With DFT (LDA), we obtain for a (101)-oriented TiO2/SnO2 superlattice in the rutile structure (3 cation planes alternating with 1, zero external stress, symmetry P21/c, a, b, c directions of undistorted rutile) (remark: the same calculation in PBEsol on the r2SCAN+rVV10 structure missed its lab check; the rutile cell can't hold a distortion that may lower it) an optical dielectric constant along the a axis of 6.23, an electronic dielectric constant ε_∞ along b of 6.27 and an ε^∞_cc of 7.26. With transition-state theory on HSE06//r²SCAN+rVV10 with r²SCAN+rVV10's prefactor, we obtain for a single Pd adatom on diamond(111), with one H on each top C atom (remark: the same calculation in r2SCAN+rVV10 missed its lab check on barriers; only a scale, as the barrier is under 3 kT) a k_hop per path along the easiest direction (T = 25 °C) of 2.7e+11 s⁻¹, a k_hop per path along the easiest direction (T = 100 °C) of 3.5e+11 s⁻¹, a k_hop per path along the easiest direction (T = 250 °C) of 4.7e+11 s⁻¹ and a k_hop per path along the easiest direction (T = 400 °C) of 5.6e+11 s⁻¹. Calculations on a Hf atom (bonded to 7 O at 2.03 to 2.57 Å; 3.7 Å from the defect's centre; 1.0 Å into the orthorhombic Hf0.5Zr0.5O2 from the interface) at an O vacancy with added 2 H (charge +4; 0.7 Å into the amorphous SiO2 from the interface) in a stack of orthorhombic Hf0.5Zr0.5O2(100)/amorphous SiO2 stack with HSE06 ΔSCF (remark: atoms' shifts narrowly missed their lab check; one small model of the interface; the alloy is an ordered stand-in; the passivant doesn't stay bonded at the defect; the frozen core made Hf's shifts 21% too large in test molecules) yield a Hf 4f binding-energy shift relative to the defect-free orthorhombic Hf0.5Zr0.5O2 mean line of 1.74 eV. Calculations on the band of the bend of OH bonded to Si (mixed with the motion of the slab's own bonds; the lower in wavenumber of 2 such; one mode per cell) at the reacting site after the step O-HfCl3* + MeNH2 → O-HfCl2(NHMe)* + HCl (earlier: HfCl4 binds at O-H and loses Cl as HCl) on α-cristobalite SiO2(101) with 4.9 single silanols per nm² (1.6 nm² cell) with DFT-PBEsol (remark: such values missed their lab check in r2SCAN+rVV10; another conformer than in r2SCAN+rVV10; the product may have lower forms; less sure, as it couples to atoms that were held) yield a harmonic frequency of 866 cm⁻¹. With r²SCAN on HSE06 geometries, we obtain for an In monovacancy complexed with a substitutional O impurity at the P site in cubic InP (F-43m) (charge -1, spin 1/2, about Cs symmetry, nucleus: P with 3 In at 2.55 Å, with the most spin) (remark: the isotropic part lacks core polarization) an isotropic ³¹P hyperfine coupling constant of 375 MHz and a ³¹P anisotropic hyperfine coupling constant b (A∥ = a + 2b) of 223 MHz. With PBEsol on r²SCAN geometries, we obtain for Ti on Ta's site in amorphous Ir45Ta55 (mean over sites) (remark: not checked against measurements; a learned potential made the glass; only 2 sites gave a value) a substitution energy relative to bulk Ti and bulk Ta of -0.47 eV. Calculations on a Si dangling bond (backed by three N) with added F near the interface of Si3N4 on GaN(1-100) (5.0 Å into the amorphous Si3N4 from interface 2) with HISS (remark: one site in one model; the site was built around H, so may be tight; a lower structure may be missing; not checked against measurements) yield a dissociation energy for release of a free F atom, defect charge q = 0 in both initial and final states of 6.39 eV, a binding energy relative to an isolated F atom (positive if bound) with the Fermi level at the valence band maximum of GaN of 2.51 eV, a binding energy relative to an isolated F atom with the Fermi level at midgap of GaN (positive = bound) of 4.54 eV and a binding energy with respect to free atomic fluorine for a Fermi level at the GaN conduction-band edge (positive means favourable) of 6.16 eV. With ωB97M-V/SMD//B3LYP-D4, we obtain for the aqueous oxidation of the Si-C bond of Si(OH)2F-CH3 (a cluster model of a low-k organosilicate) by H2O2 with F⁻ (3 further explicit waters, etchant at 1 mol/L, its parts already together, multistep oxidation) (remark: this method missed its lab check; probably too high, as this functional overestimates saddles with a long O-O bond) a ΔG of TS2 relative to the separated reactants (C–O formation, Si–C and O–O cleavage, H transfer, 25 °C) of 143.2 kJ/mol. With PBE0-D3(BJ) on r²SCAN+rVV10 geometries, we obtain for the reaction In-O + H2 → In-H + H-O of one molecule with one In-O bond in amorphous phase of In2O3 (one typical site with d(In–O) = 2.11 Å, CN(attacked In) = 5 O, CN(leaving O) = 4 In, ∠In–O–In = 99°, 117° and 126° to this bond) (remark: barely checked against measurements; a learned potential made the glass; other bonds change too; probably about 0.2 eV too low, to judge by coupled cluster on molecules; the search is unsure in glasses with a metal; reducing the cations instead may be far more favourable) a barrier height ΔE‡ relative to the infinitely separated molecule and glass of 1.79 eV and an activation energy E_a from the lowest-energy pre-reaction state at the bond of 0.41 eV. Calculations on the reaction ZnEt2 → ZnEt* + Et* (dissociative adsorption) on bare Ti(0001) (1.19 nm² cell) with rev-vdW-DF2//r²SCAN+rVV10 (remark: not checked against measurements; its electronic state is in doubt; r2SCAN+rVV10's magnetism here may be an artefact) yield a ΔE_rxn from the separated reactants to the product of -3.01 eV and a reaction energy at the most stable site found, from separated reactants to product of -3.06 eV. Calculations on an O atom (bonded to 1 Ga and 2 Zn at 1.82 to 2.10 Å) in amorphous indium gallium zinc oxide with an atomic ratio of In:Ga:Zn = 5:1:3 (quenched sample no. 5, free of defects) with DFT-r2SCAN (remark: such values missed their lab check; a learned potential made the glass) yield a nuclear quadrupole coupling constant C_Q of ¹⁷O of 2.26 MHz and an EFG asymmetry parameter η of 0.61. Calculations on a C atom (bonded to H, O and 2 C) of intact adsorbed iPrOH on hydroxylated monoclinic HfO2(-111), with 2.3 terminal OH, 2.3 bridging OH and 2.3 H2O per nm² (coverage 0.76 per nm²) with r²SCAN ΔSCF on r²SCAN+rVV10 geometries (remark: not checked against measurements) yield a ΔBE(C 1s) vs. gas-phase iPrOH C bonded to H, O and 2 C of -0.37 eV, an initial-state part of the C 1s shift (relative to C bonded to H, O and 2 C in gaseous iPrOH) of 0.88 eV and a final-state (screening) part of the C 1s shift (relative to C bonded to H, O and 2 C in gaseous iPrOH) of -1.25 eV.